We ran HSE06 on interstitial H near the Al2SiO5/GaN(0001) interface (1.8 Å into the GaN from interface 1, the Ga face, (0001), of GaN against Al2SiO5, bonded to 1 N at charge +1, bonded to 1 Ga at charge -1) (remark: one site in one model; the H stays a proton, with its electrons on the stack's own atoms; this method missed its lab check) and found that its a_iso (69Ga, atom with the most spin, q = 0) is 1768.2 MHz.